PET-OMat-S (machine-learned potential) gives the Cs2TlRuF6 (110) surface (space group Fm-3m) (film thickness 9.8 Å) an E_surf of 0.22 J/m^2.

HSE12s gives the AcOBr (101) surface (space group P4/nmm) (film thickness 11.1 Å) (remark: doubtful: it includes the strain energy of another functional's geometry) an E_surf of 0.79 J/m^2.

EAM (force field) gives the Zr2TiNi (110) surface (space group P4mm) (film thickness 8.7 Å) an E_surf of 1.63 J/m^2.

PET-OMAD-S (machine-learned potential) gives the (100) surface of Ta2PtPd4 (space group C2/m) (13.3 Å film) an E_surf of 2.25 J/m^2.

PBEsol gives the Al5PAsSb3 (11-20) surface (space group R3m) (film thickness 6.3 Å) an E_surf of 0.68 J/m^2.

PBEsol predicts that the ZrPtSi (10-10) surface (space group P-62m) (film thickness 9.5 Å) has an E_surf of 2.29 J/m^2.

PBEsol gives the (110) surface of Mg2Y3Au2AgIn (space group Amm2) (3.8 Å film) an E_surf of 1.31 J/m^2.

PBEsol predicts that the Pt2AuCu (10-10) surface (space group R-3m) (film thickness 8.0 Å) has an E_surf of 1.89 J/m^2.

HSE06 gives the Sr2AuAl (11-20) surface (space group R3m) (film thickness 6.7 Å) (remark: doubtful: it includes the strain energy of another functional's geometry) an E_surf of 0.64 J/m^2.

r2SCAN predicts that the MgZrRh (100) surface (space group P4/nmm) (film thickness 16.2 Å) has an E_surf of 1.89 J/m^2.

SCAN+rVV10 gives the (10-10) surface of ZrMoN2 (space group P31m) (15.1 Å film) (remark: doubtful: it includes the strain energy of another functional's geometry) an E_surf of 3.36 J/m^2.

r2SCAN gives the Sn2GeSiO8 (100) surface (space group Imm2) (film thickness 9.7 Å) an E_surf of 1.09 J/m^2.